Calculated properties

| formula | space group | method | remark | highest phonon wavenumber at q = 0 (without LO–TO splitting) [1/cm] |
|---|---|---|---|---|
| CsAlS₂ | C2/c, #15 | GGA-PBEsol | without LO-TO splitting | 519 |